* tetragonal IrV: PBEsol+DMFT largest persistent d-electron local moment in the paramagnet 0.327 μB, largest instantaneous d-shell magnetic moment 1.872 μB, quasi-particle mass in units of the bare band mass 1.278
* CdI2-type palladium ditelluride: PBEsol+DMFT largest persistent d-electron local moment in the paramagnet 0.033 μB, largest instantaneous d-shell magnetic moment 0.807 μB, quasi-particle mass in units of the bare band mass 1.019
* orthorhombic Ti₂SiGe (Pmc2₁), 1 + 1 superlattice: PBEsol+DMFT largest persistent d-electron local moment in the paramagnet 0.047 μB, largest instantaneous d-shell magnetic moment 1.643 μB, quasi-particle mass in units of the bare band mass 1.149
* cubic PtCo₄Mo (F4̄3m): PBEsol+DMFT largest persistent d-electron local moment in the paramagnet 0.579 μB, largest instantaneous d-shell magnetic moment 1.824 μB, quasi-particle mass in units of the bare band mass 1.813
* Ti3Hf (P63/mmc): PBEsol+DMFT largest persistent d-electron local moment in the paramagnet 0.157 μB, largest instantaneous d-shell magnetic moment 1.661 μB, quasi-particle mass in units of the bare band mass 1.184
* C15 ZrMn2 (Fd-3m): PBEsol+DMFT largest persistent d-electron local moment in the paramagnet 0.867 μB, largest instantaneous d-shell magnetic moment 2.205 μB, quasi-particle mass in units of the bare band mass 1.902
* paramontroseite vanadium dioxide: PBEsol+DMFT largest persistent d-electron local moment in the paramagnet 0.709 μB, largest instantaneous d-shell magnetic moment 1.587 μB, quasi-particle mass in units of the bare band mass 2.121
* tetragonal CoFeBaP₂ (I4̄m2): PBEsol+DMFT largest persistent d-electron local moment in the paramagnet 0.176 μB, largest instantaneous d-shell magnetic moment 1.717 μB, quasi-particle mass in units of the bare band mass 1.242
* trigonal Mo₂VTiSe₄Te₄ (P3m1), 2 + 2 superlattice: PBEsol+DMFT largest persistent d-electron local moment in the paramagnet 0.762 μB, largest instantaneous d-shell magnetic moment 1.985 μB, quasi-particle mass in units of the bare band mass 1.586
* orthorhombic distrontium cuprate (Immm): PBEsol+DMFT largest persistent d-electron local moment in the paramagnet 0.136 μB, largest instantaneous d-shell magnetic moment 0.760 μB, quasi-particle mass in units of the bare band mass 1.601
* cubic GaPtCoMn (F4̄3m): PBEsol+DMFT largest persistent d-electron local moment in the paramagnet 3.666 μB, largest instantaneous d-shell magnetic moment 3.803 μB
* tetragonal AgCo₂ (I4/mmm): PBEsol+DMFT largest persistent d-electron local moment in the paramagnet 1.072 μB, largest instantaneous d-shell magnetic moment 1.684 μB, quasi-particle mass in units of the bare band mass 3.289
* monoclinic Al₂NiCoTi (Pm), 1 + 1 superlattice: PBEsol+DMFT largest persistent d-electron local moment in the paramagnet 0.460 μB, largest instantaneous d-shell magnetic moment 1.655 μB, quasi-particle mass in units of the bare band mass 1.496
* A15 V3Pd (Pm-3n): PBEsol+DMFT largest persistent d-electron local moment in the paramagnet 0.406 μB, largest instantaneous d-shell magnetic moment 1.964 μB, quasi-particle mass in units of the bare band mass 1.423
* tetragonal NiCoPt₆Fe₄ (P4/mmm), 1 + 1 superlattice: PBEsol+DMFT largest persistent d-electron local moment in the paramagnet 2.668 μB, largest instantaneous d-shell magnetic moment 2.873 μB
* rhombohedral Nb₃Ta₃Te₂ (R32), 1 + 1 superlattice: PBEsol+DMFT largest persistent d-electron local moment in the paramagnet 0.061 μB, largest instantaneous d-shell magnetic moment 1.720 μB, quasi-particle mass in units of the bare band mass 1.050